DFT results

SnSrSiO₅ (space group C2/c), (102̄) surface, top layer 2 O, then SrSnSiO by r²SCAN -> ESS − EV (filled surface states) 0.96 eV, empty surface state depth below EC 0.70 eV, direction-averaged surface stress (tensile positive) -0.1 N/m